According to HSE12, LiZrCoPb (P4/nmm) has a N(E) within ~0.4 eV of EF of 0.273 states/eV per atom.
According to r²SCAN, Sc2Fe17 (R-3m) has a N(E) within ~0.4 eV of EF of 0.605 states/eV per atom, a spin polarization near the Fermi level of -28.85 % and a largest local spin magnetic moment μ_spin of 2.709 μ_B.
At the rSCAN level, Nb2MoWSe8 (Pm) ((001)-plane biaxial strain: +1%) shows a N(E) within ~0.4 eV of EF of 0.380 states/eV per atom.
At the PBEsol level, Mn2Fe4CoNi5 (Pmm2) (+1% uniaxial strain along [010], other dimensions held) shows a N(E) within ~0.4 eV of EF of 1.161 states/eV per atom, a spin polarization near the Fermi level of 10.94 %, a largest local spin magnetic moment μ_spin of 2.545 μ_B, an energy relative to the unstrained structure of 1.241 meV/atom and a stress along the uniaxial loading direction (positive for tension) of 3.473 GPa.
According to PBEsol, Sc2Co3Si (P63/mmc) has a N(E) within ~0.4 eV of EF of 0.948 states/eV per atom, a modulus of rigidity (Hill average) of 86.96 GPa, a Young's modulus (Voigt–Reuss–Hill average) of 223.1 GPa, an elastic tensor component C11 of 316.4 GPa, an elastic tensor component C12 of 90.40 GPa and an elastic tensor component C13 of 107.8 GPa.
According to vdW-DF-cx, C12H8Br2AuN4 (P-1) (remark: doubtful: a missing or small moment may come from starting with too little spin, or none) has a N(E) within ~0.4 eV of EF of 0.105 states/eV per atom.
At the rev-vdW-DF2 level, VMo2TaSe8 (P3m1) shows a N(E) within ~0.4 eV of EF of 0.327 states/eV per atom, a spin polarization near the Fermi level of -9.52 % and a largest local spin magnetic moment μ_spin of 0.858 μ_B.
According to N12, Rh6CoCuGa8 (I4/mmm) has a N(E) within ~0.4 eV of EF of 0.440 states/eV per atom, a spin polarization near the Fermi level of -0.79 % and a largest local spin magnetic moment μ_spin of 0.351 μ_B.
According to rMS-RPBEl, Sc6CuTeSe (P-6) has a N(E) within ~0.4 eV of EF of 1.029 states/eV per atom.
At the r²SCAN level, CuAu3Ag2In4Sn2 (Amm2) (remark: doubtful: the k-mesh, or the interpolation on it, may be too coarse) shows a N(E) within ~0.4 eV of EF of 0.389 states/eV per atom and an energy per atom referenced to the Fmm2 atomic arrangement of 4.010 meV/atom.
At the r2SCAN+rVV10 level, Ba4Ru2SO7 (C2/m) shows a N(E) within ~0.4 eV of EF of 0.522 states/eV per atom.
According to LDA, Y4CoRhPd (P2/m) has a N(E) within ~0.4 eV of EF of 0.625 states/eV per atom.
According to PBEsol, TaTiIr10 (Pmmm) ((001)-plane biaxial strain: -1%) has a N(E) within ~0.4 eV of EF of 0.737 states/eV per atom, an energy relative to the unstrained structure of 5.823 meV/atom and a mean biaxial stress (tension positive) of -6.370 GPa.
According to BEEF-vdW, FeCo2B (Pnma) ((010)-plane biaxial strain: +2.4%) has a N(E) within ~0.4 eV of EF of 0.890 states/eV per atom, a spin polarization near the Fermi level of -59.46 % and a largest local spin magnetic moment μ_spin of 2.575 μ_B.
At the optB86b-vdW level, CoSeS (Pmn2_1) (ferromagnetic order) shows a N(E) within ~0.4 eV of EF of 0.734 states/eV per atom, a spin polarization near the Fermi level of 1.51 % and a largest local spin magnetic moment μ_spin of 0.214 μ_B.
At the rSCAN level, VTi2Si3C6 (P3m1) (at 8 GPa) shows a N(E) within ~0.4 eV of EF of 0.270 states/eV per atom.